Simulation summary

formula; space group; case; functional; strain component in the direction normal to (0001) [%]
Pd2Pb; P63/mmc; +2% biaxial strain in the (0001) plane; r2SCAN meta-GGA; -1.384